Simulation summary

hybrid DFT (HSE06) run on Sr2LuTaO6 (space group #148) finished: computed E_gap = 5.44 eV
hybrid DFT (HSE06) run on MgSc2O4 (space group Cmcm) finished: computed E_gap = 4.60 eV
r2SCAN+rVV10 run on KC8Br (space group #11) finished: computed E_gap = 0.00 eV
DFT-PBE run on ErIr2Si (space group R-3m) (remark: 4f levels left out) finished: computed E_gap = 0.00 eV
DFT (r2SCAN) run on CuU3O10 (space group #2) finished: computed E_gap = 1.23 eV
DFT (r2SCAN) run on Hf(AsO4)Cl (space group #11) finished: computed E_gap = 4.31 eV
hybrid DFT (HSE06) run on cubic Cs2CuSbCl6 finished: computed E_gap = 1.66 eV [lab value: Cs2CuSbCl6 (double perovskite, Fm-3m): optical gap = 1.5 eV (film, 298 K, direct, UV-Vis Tauc plot)]
DFT (r2SCAN) run on SrMoO4 (strontium molybdate) (space group #23) finished: computed E_gap = 3.95 eV
hybrid DFT (HSE06) run on RbMnO2 (space group #122) finished: computed E_gap = 0.91 eV
DFT (r2SCAN) run on LiMn2HS2 (space group #119) finished: computed E_gap = 0.68 eV
r2SCAN+rVV10 run on Cs3Ca2MgBi3 (space group #59) finished: computed E_gap = 1.29 eV
r2SCAN+U run on CoO(OH) (cobalt oxide hydroxide) (space group #31), nonmagnetic calculation finished: computed E_gap = 2.04 eV